Simulation summary

* low-density a-InGaZnO4 (ρ = 4.75 g/cm³), O atom (bonded to 1 In, 1 Ga and 2 Zn; 2.62 Å from the defect) at an O vacancy holding one H (charge -1; as H on metal; the missing O was bonded to 1 In, 1 Ga and 1 Zn; nearest metals In at 1.7 Å, Zn at 1.8 Å, Ga at 2.3 Å, In at 3.7 Å and In at 4.2 Å): HSE06 on r²SCAN geometries (remark: such values missed their lab check; a learned potential made the glass; metals trap two of the electrons, and in HSE06 such forms are almost never as stable as charge +1) quadrupole coupling C_Q of ¹⁷O -1.80 MHz